Simulation summary

Crystal	Method	Remark	Electronic reaction energy [eV]	Reaction free energy with each gas at 1 bar (200 °C) [eV]	Reaction free energy with each gas at 1 bar (300 °C) [eV]	Reaction free energy with each gas at 1 bar (400 °C) [eV]
reaction IrH(PF3)4(g) + 5 Al(CH3)3(g) + 13 H2(g) → IrAl(s) + 4 AlF3(g) + 15 CH4(g) + 4 PH3(g)	optB88-vdW//rev-vdW-DF2	this method missed its lab check, putting depositions too far uphill	-19.13	-20.07	-20.52	-20.89
balanced reaction IrF6(g) + 3 HCHO(g) ⟶ Ir(s) + 6 HF(g) + 3 CO(g)	RPBE//rev-vdW-DF2	this method missed its lab check, putting depositions too far uphill	-4.92	-8.42	-9.12	-9.82